Calculated properties

Compound, Space group, Method, Remark, Enthalpy of formation [eV/atom]
Ba1 Co2 Ge1 P1, #107, BLYP, doubtful: it includes the strain energy of another functional's geometry, -0.5